Simulation summary

Within ωB97X-D3(BJ), gaseous AlMe2(OMe) (name: methoxodimethylaluminium) is found to have a distance between the central Al atom and a coordinating C atom of 1.943 Å, an Al-O internuclear distance of 1.702 Å, an angle between two Al–C bonds of 125 deg, a narrowest C–Al–O angle of 117 deg and a max. bond angle C-Al-O of 118 deg.
the reactant complex of the gas-phase ligand exchange Al(CH3CH(CH3)O)(CH3)2 + AlH3 → AlH(CH3CH(CH3)O)(CH3) + AlH2(CH3) (S = 0) was studied in ωB97X-D3(BJ), where its Al-C bond length (bond that breaks during the reaction) equals 1.95 Å, its MBO of the Al–C bond that breaks in the reaction equals 1.13, its Al-H bond length (bond that breaks during the reaction) equals 1.73 Å, its MBO of the Al–H bond that breaks in the reaction equals 0.51, its r_Al–H (bond formed during the reaction) equals 1.77 Å and its Mayer bond order (MBO) of the Al–H bond created during the reaction equals 0.43.
Within ωB97X-D3(BJ), the gas-phase ligand exchange Ru(C2H5)Cp(CO)2 + AlH3 → RuH(C2H5)(CO)2 + AlH2Cp is found to have a newly formed Al–C bond distance in product 2 of 2.23 Å, a Mayer bond index for the Al-C bond formed in the second product of 1.88 and a partial atomic charge of aluminum in the second product (Hirshfeld method) of 0.40 e.
gaseous AlMe2(SiH3) (name: dimethyl(silyl)aluminium) was studied in ωB97X-D3(BJ), where its distance between the central Al atom and a coordinating C atom equals 1.954 Å, its Al-Si internuclear distance equals 2.449 Å, its angle between two Al–C bonds equals 119 deg, its narrowest C–Al–Si angle equals 120 deg and its max. bond angle C-Al-Si equals 121 deg.
Within ωB97X-D3(BJ), gaseous AlMe(NCO)⁻ (singlet, anion of: (isocyanato)(methyl)aluminium) is found to have a distance between the central Al atom and a coordinating C atom of 2.035 Å, an Al-N internuclear distance of 1.930 Å and a C–Al–N valence angle of 95 deg.
Within ωB97X-D3(BJ), gaseous AlMe(OtBu)⁺ (singlet, cation of: (tert-butoxo)(methyl)aluminium) is found to have a distance between the central Al atom and a coordinating C atom of 1.902 Å, an Al-O internuclear distance of 1.596 Å and a C–Al–O valence angle of 180 deg.
gaseous AlMe2(SiMe3) was studied in PBE0-D3(BJ), where its Al-C bond distance, center to ligand equals 1.963 Å, its Al-Si bond distance, center to ligand equals 2.473 Å, its partial charge on the central Al from IAO population analysis equals 0.87 e and its atoms-in-molecules (AIM) charge of the central Al atom equals 2.16 e.
Within ωB97X-D3(BJ), the transition-state structure for vapor-phase formation of Al(CH3)2F and Si(CH3)(OSiH3)3 from Al(CH3)3 and SiF(OSiH3)3 (singlet path; second reactant: a molecular model of a fluoride; surface modeled: silica) is found to have a bond-breaking Al···C distance of 2.05 Å, a Mayer bond order of the breaking Al–C bond of 0.68, a bond-breaking Si···F distance of 1.73 Å, a Mayer bond order of the breaking Si–F bond of 0.67, a length of the forming Al–F bond of 1.88 Å and a Mayer bond order between the bond-forming Al and F atoms of 0.46.
gaseous AlMe2(NiPr2) was studied in PBE0-D3(BJ), where its Al-C bond distance, center to ligand equals 1.959 Å, its Al-N bond distance, center to ligand equals 1.788 Å, its partial charge on the central Al from IAO population analysis equals 1.11 e and its atoms-in-molecules (AIM) charge of the central Al atom equals 2.33 e.
the product complex of the gas-phase ligand exchange Al(CH3)2Cl + Zn(C2H5)2 → Al(C2H5)(CH3)Cl + Zn(C2H5)(CH3) (singlet) was studied in ωB97X-D3(BJ), where its Al-C bond length (bond that breaks during the reaction) equals 2.15 Å, its MBO of the Al–C bond that breaks in the reaction equals 0.52, its Zn-C bond length (bond that breaks during the reaction) equals 2.99 Å, its MBO of the Zn–C bond that breaks in the reaction equals 0.03, its r_Al–C (bond formed during the reaction) equals 1.97 Å and its Mayer bond order (MBO) of the Al–C bond created during the reaction equals 1.02.
the reactant complex of the gas-phase ligand exchange Ir(C2H4)2Cp + AlH3 → IrH(C2H4)2 + AlH2Cp (S = 0) was studied in ωB97X-D3(BJ), where its r_Al–C (bond formed during the reaction) equals 2.92 Å and its Mayer bond order (MBO) of the Al–C bond created during the reaction equals 0.08.
Within ωB97X-D3(BJ), the product adduct in the gas-phase ligand-exchange reaction of Ta(CH3)3Cl2 with AlH3 to give TaH(CH3)2Cl2 and AlH2(CH3) (S = 0) is found to have a r_Al–C (bond formed during the reaction) of 1.94 Å and a Mayer bond order (MBO) of the Al–C bond created during the reaction of 1.12.